Computed values

We ran DFT-r2SCAN on orthorhombic Ac3O4Br (Cmcm, #63) and found that its hole mass (along b) is 1.9 m_e, its hole mass (along c) is 2.7 m_e and its hole mass (along a) is 13 m_e. When rhombohedral Co12TmB6 (R-3m, #166) is calculated with DFT-r2SCAN, the site moments without 4f moments (Tm) is -0.09 μB and the site moments without 4f moments (B) is -0.06 μB. When orthorhombic Au3Sr (Pmmm, #47) is calculated with DFT-r2SCAN, the reflectance (450 nm) is 49 %, the reflectance (550 nm) is 50 %, the reflectance (633 nm) is 50 % and the reflectance (650 nm) is 50 %. When tetragonal Ga3Pd4YSr2 (P-4m2, #115) is calculated with DFT-r2SCAN, the states at the Fermi level is 0.58 per eV per atom. We ran r2SCAN+rVV10 on monoclinic PuScRb2S4 (P2/m, #10) and found that its largest spin moment within a sphere is 4.69 μB. Experimentally, NaBa2Nb5O15 (tungsten bronze) has a density of 5.39 g/cm³ (single crystal). We ran DFT-r2SCAN on tungsten bronze barium sodium niobate (P4bm, #100) and found that its energy above hull is 12 meV/atom, its cohesive energy is 6.50 eV/atom and its density is 5.27 g/cm³. We ran r2SCAN+rVV10 on cubic Bi4Pt3Ce3 (I-43d, #220) and found that its mean Bader charge (Ce) is 1.55 e, its mean Bader charge (Pt) is -1.28 e and its mean Bader charge (Bi) is -0.20 e. When hexagonal Ta2Ba5O9Cl2 (P6_3/mmc, #194) is calculated with DFT-r2SCAN, the electron effective mass is 0.75 electron masses.